MgLa2SiO6 (I4/m)
functional: DFT-r2SCAN
hole effective mass (harmonic mean over directions): 1.519 m_0

CsRbThGeS4 (P2/m)
functional: B1WC
calculated min. direct gap: 2.870 eV

Ba2Ag3Ga (Pmm2)
functional: HSE12
volume per atom: 30.1 Å3/atom

Fr2Tl3InCl6 (Amm2)
functional: DFT-r2SCAN
hole effective mass (harmonic mean over directions): 0.734 m_0

MgCd2Ir2Ag (I4mm)
functional: r²SCAN-L
DOS near EF (about ±0.4 eV): 0.474 states/eV per atom
mixing energy relative to Mg3Ir2Ag and Cd3Ir2Ag in the P4/mmm structure: 1.382 meV per atom

Sc2C (P-3m1), +1% biaxial strain in the (0001) plane
functional: PET-OMat-S (machine-learned potential)
volume per atom: 18.4 Å3/atom

TiIrGe (P-6m2), +1.5% uniaxial strain along [0001], other dimensions held
functional: r²SCAN+SOC
DOS near EF (about ±0.2 eV): 0.691 states/eV per atom
mean Fermi speed: 3.954 10⁵ m/s
strain energy per atom: 3.545 meV per atom
uniaxial tensile stress (negative in compression): 4.846 GPa

MgHfZnGa (Pmmm)
functional: mBEEF
DOS near EF (about ±0.2 eV): 0.335 states/eV per atom
mean Fermi speed: 6.486 10⁵ m/s

Rh3MgIn2 (P-3m1)
functional: DFT-r2SCAN
calculated band gap Eg: 0.00 eV

YNi2Cu4 (I4/mmm), on the lattice of YNi2Zn4
functional: DFT-r2SCAN
remark: doubtful
phonon-limited in-plane resistivity ρab at 300 K: 13.81 uOhm cm

Ga3AlAs3Sb (Amm2)
functional: DFT-HSE06
calculated band gap Eg: 0.99 eV

ordered In0.25Ga0.25Al0.5Sb (P-4m2), at 1 GPa
functional: PET-OMAD-S+D3(BJ) (machine-learned potential)
wavenumber of the lowest-lying optical phonon at the Brillouin zone centre (negative if imaginary): 37.47 cm-1
average lattice thermal conductivity at 300 K: 9.948 W/(m·K)
lattice thermal conductivity perpendicular to the c axis at 300 K: 11.21 W/(m·K)
lattice thermal conductivity in the c direction at 300 K: 7.430 W/(m·K)
average lattice thermal conductivity of the isotopically pure crystal at 300 K: 10.03 W/(m·K)